Computed values

## hexagonal Ba₅As₃ in P6₃/mcm
r2SCAN+rVV10 results
ρ_calc: 5.13 g/cm^3
energy relative to competing phases: -9 meV per atom
E_coh: 3.83 eV per atom

## tetragonal TiNb₂O₆ in P4₂/mnm
r2SCAN results
ρ_calc: 5.34 g/cm^3
E_coh: 6.79 eV per atom
density of states at the Fermi energy: 0.239 per eV per atom

## rhombohedral Hf₂Hg₂B₃ in R3̄m
r2SCAN results
ρ_calc: 13.31 g/cm^3
energy relative to competing phases: 21 meV per atom
E_coh: 5.30 eV per atom
density of states at the Fermi energy: 0.19 per eV per atom

## trigonal LaCu₂AlS₄ in P3₁21
r2SCAN+rVV10 results
ρ_calc: 4.41 g/cm^3
energy relative to competing phases: 33 meV per atom
E_coh: 4.88 eV per atom